Formula; Space group; System; Theory; Remark; Result; lab value
trigonal HgGaTeI; P3m1; -; optB86b-vdW; -; average volume per atom 33.4 Å3/atom; -
cinnabar-type mercuric selenide; -; point defect Pt_{Hg}, substitution level 1/12; hybrid DFT (HSE06); -; "calculated largest spacing between adjacent energy levels near the Fermi level 0.906 eV; calculated gap between the highest occupied and lowest unoccupied levels 0.906 eV"; undoped HgSe (F-43m): band gap = 0.0 eV (zero-gap material)
RbNbCl6; R-3m; I substituting for Cl, 1 in 24; DFT (PBEsol); -; ΔE_sub 1.01 eV; -
Sc6Ru5Ge; Immm; (001) surface, 6.7 Å film; hybrid DFT (HSE06); -; DOS within ~0.2 eV of EF 0.716 states/eV per atom; -
TiTaCu; P4/nmm; (100) surface, 9.5 Å film; hybrid DFT (HSE06); -; calculated bandgap energy 0.00 eV; -
tetragonal Y2IrNi3As4; P-4m2; neutral point defect As_{Ni} (4-fold site), calculated in a cell of 30 atoms; DFT (r2SCAN); -; "mean outward displacement of first-shell atoms from the defect site 0.307 angstrom; maximum atomic displacement in the host lattice 0.495 angstrom"; -
Ti3Sn; I4/mmm; (100) surface, 4.0 Å film; DFT (PBEsol); -; specific surface energy 1.76 J/m^2; -
tetragonal magnesium sulphate; I41/amd; (110) facet, 11.6 Å slab; HISS; -; calculated bandgap energy 8.24 eV; -
cubic DyAgCu4; F-43m; -; DFT (PBEsol); doubtful; "DOS within ~0.4 eV of EF 1.194 states/eV per atom; spin polarisation in the vicinity of the Fermi level -60.34 %"; -
monoclinic Sn2Se3Te; Pm; two-dimensional structure, 1L nanosheet; rVV10; -; cleavage energy 0.41 J/m^2; -
tetragonal SrPd2InSi; P4/nmm; -; PET-OMat-S (machine-learned potential); -; "isotropic shear modulus μ (Hill approximation) 27.09 GPa; VRH Young's modulus 73.00 GPa; elastic stiffness c11 116.0 GPa; elastic stiffness c12 47.47 GPa; elastic stiffness c13 70.15 GPa; elastic stiffness c33 115.3 GPa"; -
hexagonal dihafnium sulfide; P63/mmc; point defect Te_{S}, substitution level 1/8; MACE-MPA-0 (machine-learned potential); -; ΔE_sub 2.27 eV; -